DFT results

According to rSCAN, TaMo4CN4 [P3m1] has a near-Fermi-level density of states (DOS, window half-width ≈ 0.2 eV) of 0.385 states/eV per atom. At the optB86b-vdW level, Y3PtZn2 [P-3m1] shows a calculated energy band gap of 0.00 eV. According to OFR2, Zr2S [P63/mmc] (-0.75% strain applied along the [0001] axis) has an average volume per atom of 20.0 Å^3/atom. According to DFT-LDA, YCs2BiSeS3 [Pm] (remark: doubtful: it includes the strain energy of another functional's geometry) has a formation enthalpy of -1.40 eV atom⁻¹.